DFT results

With optB88-vdW//rev-vdW-DF2, we obtain for the dissociation of adsorbed BCl3 into adsorbed BCl2 and Cl on Ni(111) (remark: the same calculation in rev-vdW-DF2 missed its lab check) an intrinsic activation energy of the surface step, from the adsorbed reactant of 0.07 eV and an apparent activation energy relative to the gas-phase reactant of -1.02 eV.

With r2SCAN+rVV10//rev-vdW-DF2, we obtain for the reaction SiO* → O* + Si* on Si-terminated hexagonal MoSi2(10-11) (remark: the same calculation in rev-vdW-DF2 missed its lab check) an intrinsic activation energy of the surface step, from the adsorbed reactant of 0.55 eV and an apparent activation energy relative to the gas-phase reactant of -2.51 eV.

Calculations on SiH2* → SiH* + H* on Ni/Si-terminated NiSi(111) with RPBE//rev-vdW-DF2 (remark: the saddle has no imaginary mode on a rigid slab; the surface itself rearranges) yield an intrinsic activation energy of the surface step, from the adsorbed reactant of 0.34 eV.

Calculations on the elementary step *Al(acac) → *Al + *acac over Rh(211) (acac: acetylacetonate) with rev-vdW-DF2 (remark: this method missed its lab check) yield an intrinsic activation energy of the surface step, from the adsorbed reactant of 1.68 eV.